When rhombohedral PtRbCsH2 (R3m, no. 160) is calculated with HSE06, the calculated smallest direct gap is 3.298 eV.
We ran LDA on orthorhombic BeHgMgS3 (Imm2, no. 44) (-4.5% isotropic strain within the (001) plane) and found that its calculated smallest direct gap is 1.450 eV.
When RbNaPdC2 (P3m1) is calculated with r²SCAN, the calculated smallest direct gap is 1.359 eV.
We ran rev-vdW-DF2 on triclinic CdRbAsBr3Cl3 (P1, no. 1) and found that its calculated smallest direct gap is 3.233 eV.
When Sr2Lu2Cu2Se3S3 (Cm) is calculated with HSE03+SOC, the calculated smallest direct gap is 2.042 eV.
We ran DD-r²SCANH+SOC on monoclinic AlIn3Sb2As2 (C2, no. 5) (pressure: 0.5 GPa) and found that its calculated smallest direct gap is 0.756 eV.
When CdHgSTe (R3m) (-1.2% biaxial strain in the (10-10) plane) is calculated with HISS, the calculated smallest direct gap is 0.220 eV, the energy relative to the unstrained cell is 2.256 meV/atom and the mean in-plane stress, positive in tension is -0.982 GPa.
We ran GGA-PBEsol on chalcopyrite magnesium silicon diphosphide (I-42d, no. 122) (+2.25% shear, axes [100] and [001]) and found that its calculated smallest direct gap is 1.119 eV. Experiment gives unstrained MgSiP2 (chalcopyrite, I-42d) a band gap of 2.03 eV (298 K, pseudodirect, E perpendicular to c, photoconductivity).
When BaSrAuSb (F-43m) is calculated with HSE06, the calculated smallest direct gap is 1.364 eV, the hole mass (harmonic mean over directions) is 0.237 m_e, the shear modulus (Hill average) is 20.08 GPa, the Young's modulus (Hill average) is 50.59 GPa, the elastic constant C11 is 74.22 GPa and the elastic constant C12 is 15.50 GPa.
When tetragonal AlGaPSb (P-4m2, no. 115) (pressure: 4.5 GPa) is calculated with MS2, the calculated smallest direct gap is 0.710 eV.
We ran r²SCAN+D3(BJ) on rhombohedral InBi3Se6 (R3m, no. 160) and found that its calculated smallest direct gap is 0.804 eV.
We ran r²SCANh on tetragonal PbMgP2 (I-42d, no. 122) and found that its calculated smallest direct gap is 1.170 eV.
When alpha-strontium metasilicate (+1.2% isotropic strain within the (001) plane) is calculated with GW (G0W0 from PBEsol), the calculated smallest direct gap is 7.080 eV.
When Al4BSb5 (R3m) is calculated with HSE06 (remark: doubtful), the calculated smallest direct gap is 0.228 eV.
When monoclinic HfGe3O8 (P2/m, no. 10) (at the lattice parameters of HfTi3O8) is calculated with DD-PBE0, the calculated smallest direct gap is 3.110 eV.
We ran AM05 on tetragonal Ba2IBr3 (P-4m2, no. 115) and found that its calculated smallest direct gap is 4.232 eV.
We ran r²SCAN+D4 on CaAl2Te4 (P4/nbm) (+1% biaxial strain in the (001) plane, other dimensions held) and found that its calculated smallest direct gap is 1.804 eV.
We ran sX-LDA on tetragonal magnesium dicarbide (MgC2) (P4_2/mnm, no. 136) (+0.8% isotropic strain within the (110) plane) and found that its calculated smallest direct gap is 3.565 eV.
We ran DD-PBE0 on monoclinic AuK5Br4 (C2/m, no. 12) (at the lattice parameters of K5AuCl4) and found that its calculated smallest direct gap is 5.333 eV.
We ran GGA-PBEsol on Hf2SnTiO8 (Cmm2) and found that its calculated smallest direct gap is 2.347 eV.
We ran HSE06 on monoclinic PbSrBa2S4 (P2/m, no. 10) and found that its calculated smallest direct gap is 3.194 eV.
We ran LDA on CGa4Cl6O (R3m) and found that its calculated smallest direct gap is 2.565 eV.
When wurtzite MgTe (P63mc) (+3% shear strain between [11-20] and [1-100]) is calculated with HSE06, the calculated smallest direct gap is 3.231 eV. When unstrained MgTe (β, wurtzite, P63mc) is measured, the band gap is 3.49 eV (direct).
When GeSi5 (Imm2) (-0.75% uniaxial strain along [010]) is calculated with SOGGA11-X, the calculated smallest direct gap is 3.423 eV.